Computed values

Compound & Case & Functional & Remark & Result \\
\hline
hydroxylated anatase TiO2(001) slab with 4.7 terminally bound OH per nm² of surface & O atom (in Br2HOTi; bonded to H and Ti, and to Ti of the surface) of the adsorbed product of the step O-TiBr3* + H2O → O-TiBr2(OH)* + HBr (earlier: TiBr4 binds at O-H and loses Br as HBr), adsorbate coverage of 0.78 per nm² & r²SCAN+rVV10 & the real surface's full reconstruction is left out; the product may have lower forms & O–H bond length 0.96 angstrom; O–Ti bond length 2.03 angstrom; oxygen–titanium bond distance to the surface 1.96 angstrom; height along the surface normal, measured from the adsorbate-free slab's topmost heavy atom 0.4 angstrom \\
low-cristobalite SiO2 (101) facet terminated by single silanols at 4.9/nm² & O atom (in HORu; bonded to H and Ru; accepting an H bond from O) of the adsorbed product of the step O-Ru(C5H5)* + H2O + H2O → O-Ru(OH)* + CpH + H2O (earlier: RuCp2 binds at O-H and loses Cp as CpH), adsorbate coverage of 0.61 per nm² & r²SCAN+rVV10 & the product may have lower forms & O–H bond length 0.96 angstrom; O–Ru bond length 1.95 angstrom; H···acceptor distance of the hydrogen bond accepted from O 1.74 angstrom; height along the surface normal, measured from the adsorbate-free slab's topmost heavy atom 1.5 angstrom \\
α-Al2O3 (0001) (hydroxylated, bridging OH: 15.3 nm⁻²) & surface O atom (bonded to H and 2 Al, and to Al of the adsorbate; donating 2 H bonds to O; 0.1 Å below the adsorbate-free surface's top heavy atom) beside the adsorbed product of the step O-AlMe(OiPr)* + O3 → O-AlMe(OCMe2-OOOH)* (earlier: AlMe2(OiPr) monomer binds at O-H and loses Me as CH4), adsorbate coverage of 0.73 per nm² & r²SCAN+rVV10 & the product may have lower forms & O–H bond length 0.98 angstrom; length of the shortest oxygen–aluminum bond 1.87 angstrom; max. O-Al bond distance 1.95 angstrom; substrate–adsorbate bond distance d(O–Al) 2.14 angstrom; closest H···O contact among donated hydrogen bonds 1.99 angstrom \\
OH- and H-passivated Si(100)-2×1 (one of each per dimer, OH lining one side of the row and H the other) & O atom (in a molecule with no bond to the surface; bonded to H and C; donating an H bond to O) of intact adsorbed EtCOOH, adsorbate coverage of 0.85 per nm² & r²SCAN+rVV10 & the surface is metastable, as it has a lower form; at best metastable, as a reacted form is lower & O–H bond length 1.00 angstrom; O–C bond length 1.32 angstrom; H···O distance of the donated hydrogen bond 1.65 angstrom; height along the surface normal, measured from the adsorbate-free slab's topmost heavy atom 1.6 angstrom \\
non-crystalline Ta2O5 carrying 4.7 OH per nm² of surface & O atom (in C6H19N3OTa; bonded to H and Ta; accepting an H bond from O, donating an H bond to O) of the adsorbed product of the step O-Ta(NMe2)4* + H2O → O-Ta(NMe2)3(OH)* + HNMe2 (earlier: Ta(NMe2)5 binds at O-H and loses NMe2 as HNMe2), adsorbate coverage of 0.79 per nm² & r²SCAN+rVV10 & one small patch, and a learned potential made the glass; the surface is metastable, as it has a lower form; the product may have lower forms & O–H bond length 0.97 angstrom; O–Ta bond length 2.08 angstrom; H···acceptor distance of the hydrogen bond accepted from O 1.39 angstrom; H···O distance of the donated hydrogen bond 2.24 angstrom; height along the surface normal, measured from the adsorbate-free slab's topmost heavy atom -0.4 angstrom \\
bare hexagonal La2O3(0001) & O atom (bonded to H and C, and to 2 La of the surface) of intact adsorbed HCOOH, coverage 0.83 per nm² & r²SCAN+rVV10 & at best metastable, as a reacted form is lower; a bond of the surface opens & O–H bond length 0.96 angstrom; O–C bond length 1.58 angstrom; shortest O(adsorbate)–La(surface) bond length 2.69 angstrom; length of the longest bond from oxygen to surface lanthanum 2.70 angstrom; height along the surface normal, measured from the adsorbate-free slab's topmost heavy atom 1.2 angstrom \\
H–Ge(100)(2×1) with one Ge–H bond per dimer atom & O atom (in OH; bonded to H, and to Ge of the surface) of reacted atomic O (turned into OH (with H from the slab, on Ge)), adsorbate coverage of 0.78 per nm² & r²SCAN+rVV10 & other products may be lower & O–H bond length 0.96 angstrom; oxygen–germanium bond distance to the surface 1.80 angstrom; height along the surface normal, measured from the adsorbate-free slab's topmost heavy atom 1.6 angstrom \\
clean (111) surface of rhodium & O atom (in OH; bonded to H, and to 3 Rh of the surface) of the adsorbed product of the step H2O → OH* + H* (H2O dissociates at a bond to H), adsorbate coverage of 1.01 per nm² & r²SCAN+rVV10 & the product may have lower forms & O–H bond length 0.96 angstrom; oxygen–rhodium bond distance to the surface 2.14 angstrom; height along the surface normal, measured from the adsorbate-free slab's topmost heavy atom 1.5 angstrom \\